When the Tl₂CdGeS₄ (001) surface (I4̄2m) (6.5 Å thin film) is calculated with HSE06, the ionisation energy is 6.06 eV.